Simulation summary

Sr2CrCl6 (P21/c, No. 14)
functional: r2SCAN+U+rVV10
quadrupole coupling size (Cr): 24.8 MHz
highest NQR line (Cr): 12.6 MHz

La2CuBi4 (P-4m2, No. 115)
functional: r2SCAN+rVV10
reflectance (450 nm): 43 %
reflectance (550 nm): 42 %
reflectance (633 nm): 42 %
reflectance (650 nm): 43 %

RuTaO4 (I41md, No. 109)
functional: DFT-r2SCAN
site moments (Ru): 0.59 μB

BaZnIn (P63/mmc, No. 194)
functional: DFT-r2SCAN
mean Bader charge (Ba): 1.20 e
mean Bader charge (Zn): -0.45 e
mean Bader charge (In): -0.75 e

K2Tl2PbCl6 (C2/m, No. 12)
functional: DFT-HSE06
calculated least direct gap: 4.24 eV
calculated band gap with spin-orbit coupling: 3.63 eV
calculated least direct gap with spin-orbit coupling: 3.74 eV

YAgF4 (I41md)
functional: DFT-r2SCAN
distance to the next valence band: 0.00 eV

La6Rh3C (P21/c, No. 14)
functional: DFT-r2SCAN
mean Bader charge (La): 1.24 e
mean Bader charge (Rh): -1.82 e
mean Bader charge (C): -1.97 e

CuFeAsO6 (C2/c, No. 15)
functional: r2SCAN+U
bulk modulus: 140 GPa

CoNiZn2 (P4/mmm, No. 123)
functional: DFT-r2SCAN
plasma frequency: 3.72 eV
rms Fermi velocity: 4.14 ×10⁵ m/s
resistivity times mean free path: 16.3 ×10⁻¹⁶ Ω m²
lowest plasma frequency: 3.59 eV
highest plasma frequency: 3.79 eV
resistivity times mean free path along best axis: 16.2 ×10⁻¹⁶ Ω m²

ordered Sr0.25Ca0.75Ge0.25Si0.75 (Pmm2, No. 25)
functional: DFT-r2SCAN
bulk modulus: 52 GPa

Bi4SnTe7 (P-3m1, No. 164)
functional: DFT-HSE06
calculated band gap: 0.8 eV

ScMoB2 (Pmc21, No. 26)
functional: DFT-r2SCAN
wavelength (dip in reflectance): 540 nm
reflectance (dip in reflectance): 44 %

Ta5VC6 (C2/m, No. 12)
functional: DFT-r2SCAN
net magnetic moment: 0.0 μB per atom

Zr5S4 (I4/m)
functional: DFT-r2SCAN
mean Bader charge (Zr): 1.18 e
mean Bader charge (S): -1.47 e

K2NiVS4 (Fddd, No. 70)
functional: DFT-r2SCAN
volume: 25 Å³ per atom

PbBiFeTiO6 (Imm2)
functional: r2SCAN+U
sizes of spin moments (with spin-orbit coupling, Fe): 3.76 μB

Tl2MgSn2S6 (C2/m, No. 12)
functional: r2SCAN+rVV10 shifted to the HSE06 gap
refractive index at 589 nm (along b): 2.84
refractive index at 589 nm (at 4° from a): 2.92
refractive index at 589 nm (nearly perpendicular to the ab plane): 3.40

InBi (F-43m)
functional: r2SCAN+rVV10
sunlight absorbed by an opaque piece: 55 %
daylight through a 10 nm film: 37 %
mean interband ε2 from 800 to 2500 nm: 17

SrMg4Rh2 (P42/mnm, No. 136)
functional: DFT-r2SCAN
plasma frequency: 4.28 eV
rms Fermi velocity: 6.12 ×10⁵ m/s
resistivity times mean free path: 17.8 ×10⁻¹⁶ Ω m²
lowest plasma frequency: 4.05 eV
highest plasma frequency: 4.39 eV
resistivity times mean free path along best axis: 17.7 ×10⁻¹⁶ Ω m²

C6H20I4N2O2Pb (P21/c, No. 14)
functional: r2SCAN+rVV10
bulk over shear modulus: 2.39
longitudinal sound speed: 2.84 km/s
transverse sound speed: 1.47 km/s
mean sound speed: 1.65 km/s
Debye temperature: 211 K
minimum lattice thermal conductivity: 0.60 W/(m K)

SrLa2S2F4 (I4/mmm, No. 139)
functional: r2SCAN + SOC
valence split off energy: 0.14 eV
valence spin splitting: 0.00 meV
valence spin splitting coefficient α: 0.00 eV Å
conduction spin splitting: 0.00 meV
conduction spin splitting coefficient α: 0.00 eV Å

AgAu4Ge (Amm2)
functional: DFT-r2SCAN
interband ε2 (3 eV): 8.2
interband ε2 (5 eV): 5.3

Cs3Li2NpBr9 (P-3m1)
functional: r2SCAN+rVV10
hole mass (in the ab plane): 1.8 m_e

CaLaPd4Ga2 (P-6m2)
functional: DFT-r2SCAN
reflectance (450 nm): 42 %
reflectance (550 nm): 46 %
reflectance (633 nm): 60 %
reflectance (650 nm): 63 %

C4H14O6P2Sn (P21/c, No. 14)
functional: r2SCAN+rVV10
hole mass (at 2° from a): 2.7 m_e
hole mass (at 2° from the normal to the ab plane): 16 m_e

TiPdSn (P63/mmc)
functional: DFT-r2SCAN
nearest neighbours (Pd–Sn): 2.64 Å
nearest neighbours (Ti–Ti): 2.93 Å

Rb2Cu2MnS4 (P42/mcm, No. 132)
functional: DFT-r2SCAN
calculated whole band gap of the insulating spin: 1.96 eV

Co4InO8 (Cm, No. 8)
functional: r2SCAN+U
mean electron effective mass: 0.90 electron masses

Cu2Ti3W(PO4)6 (P1, No. 1)
functional: r2SCAN+U
magnetisation: 0.050 T

TbNiSb2 (P4/nmm, No. 129)
functional: DFT-r2SCAN
density: 8.60 g/cm³

NaAl2Br8 (C2/m)
functional: r2SCAN+rVV10
nearest neighbours (Al–Br): 2.30 Å
nearest neighbours (Na–Br): 2.92 Å

HgGaAlS4 (I-4, No. 82)
functional: DFT-r2SCAN
formation energy: -0.8 eV per atom